First-principles data

Crystal & Symmetry & Case & Theory & Remark & Result & experiment \\
\hline
tetragonal Mo2 Nb3 Pd1 & P4/mmm & - & PBEsol+DMFT & - & largest lasting moment of a d shell in the paramagnet 0.159 μB; largest instantaneous moment of a d shell 1.748 μB; mass enhancement of the quasiparticles 1.117 & - \\
cubic CdTe & - & - & PET-OMAD-S (machine-learned potential) & - & longitudinal speed of sound in a polycrystal 3.187 km/s; transverse speed of sound in a polycrystal 1.533 km/s; elastic Debye temperature 157.9 K & longitudinal speed of sound = 3.35 km/s (zincblende), transverse speed of sound = 1.7 km/s (zincblende, 300 K), Debye temperature = 160 K (calorimetric, limit T to 0 K) \\
Ba3NiO4 & R-3c & +2.4% uniaxial strain along [11-20] & HSE06 hybrid DFT & - & magnetic moment 0.25 μB per atom & - \\
orthorhombic Au1 La1 Pd1 Rh1 & Pmmm & - & DFT (PBEsol) & - & lowest optical phonon at the zone centre (negative if imaginary) 84.02 cm⁻¹; electron-phonon coupling constant λ 0.202; electrons' mean free path at 300 K 13.55 nm & - \\
orthorhombic Ca2 Ga1 Si1 & Amm2 & - & DFT (PBEsol) & - & density of states within about 0.2 eV of the Fermi level 0.332 states/eV per atom; mean Fermi velocity 4.092 10⁵ m/s; Drude plasma energy (mean over directions) 2.548 eV; resistivity times mean free path, ρλ (mean over directions) 34.84 10⁻¹⁶ Ω m² & - \\
monoclinic Al1 B1 Ga1 In1 Sb4 & Pm & - & r2SCAN meta-GGA & - & highest zone-centre vibration of the computed cell 497.6 cm⁻¹ & - \\
trigonal Ga2 Ni2 Sn1 & P-3m1 & ε_biax = -3% in the (0001) plane & r2SCAN meta-GGA & without LO-TO splitting & highest zone-center phonon 250 cm⁻¹ & - \\
cubic Ga1 Mn2 Ti1 & Fm-3m & ε_biax = -1.2% in the (001) plane & r2SCAN meta-GGA & doubtful & magnetic moment 1.18 μB per atom & - \\
rhombohedral Be5 Cd2 Te7 & R3m & - & r2SCAN meta-GGA & - & formation energy -0.42 eV per atom & - \\
AgTaO3 & C2/m & +1.6% biaxial strain in the (010) plane & DFT (PBEsol) & - & energy relative to the unstrained cell 3.949 meV/atom; mean in-plane stress, positive in tension 2.720 GPa & - \\
K2LiYI6 & Fm-3m & - & r2SCAN meta-GGA & - & volume 42.1 Å³ per atom & - \\
trigonal Ca1 Hg2 S4 Zn1 & P3m1 & - & CAM-B3LYP & - & calculated smallest direct gap 3.937 eV & - \\
orthorhombic Nb4 Pt1 & Fmmm & - & PET-OMAD-S (machine-learned potential) & without LO-TO splitting & highest zone-center phonon 212 cm⁻¹ & - \\
tetragonal Ag1 Br4 Co1 Cu1 & I-4 & +3% strain applied along the [110] axis & r2SCAN+rVV10 & - & largest spin moment on one atom 2.494 μB; energy relative to the unstrained cell 0.868 meV/atom; uniaxial stress, positive in tension 0.356 GPa & - \\
rhombohedral Be2 Cd3 S1 Se4 & R3m & - & HSE06 hybrid DFT & - & calculated smallest direct gap 1.901 eV; hole mass (harmonic mean over directions) 0.438 m_e & - \\
Sn2SSe3 & C2 & - & DFT (PBEsol) & - & hole mass (harmonic mean over directions) 0.370 m_e; shear modulus (Hill average) 7.62 GPa; Young's modulus (Hill average) 19.20 GPa; Poisson's ratio (Hill average) 0.259; longitudinal speed of sound in a polycrystal 2.227 km/s & - \\
cubic Fe1 Mn1 Nb2 & Fm-3m & - & HSEsol & doubtful; without LO-TO splitting & highest zone-center phonon 225 cm⁻¹ & - \\
orthorhombic Cu3 Mg2 Zn3 & Amm2 & - & DFT (PBEsol) & - & lowest optical phonon at the zone centre (negative if imaginary) 73.23 cm⁻¹; electron-phonon coupling constant λ 0.219; electrons' mean free path at 300 K 21.00 nm & - \\
cubic Bi1 Cu4 Pd1 & F-43m & in the PdCu4Sb lattice & r2SCAN-L & - & density of states within about 0.2 eV of the Fermi level 0.390 states/eV per atom & - \\
Ti3W3Au2 & R32 & - & r2SCAN+rVV10 & - & density of states within about 0.2 eV of the Fermi level 0.897 states/eV per atom & - \\
tetragonal La1 O1 Ti1 & P4/nmm & - & r2SCAN meta-GGA & - & volume 17.9 Å³ per atom & - \\
triclinic Cl1 F3 Pt2 S2 & P1 & - & vdW-DF3-opt1 & - & calculated band gap 1.81 eV & - \\
monoclinic S1 Se6 Ta2 Te1 W2 & Cm & - & BEEF-vdW & - & volume 23.4 Å³ per atom & - \\
cubic In1 Mg1 Sc2 & Fm-3m & - & DFT (PBEsol) & - & bulk modulus 66 GPa & - \\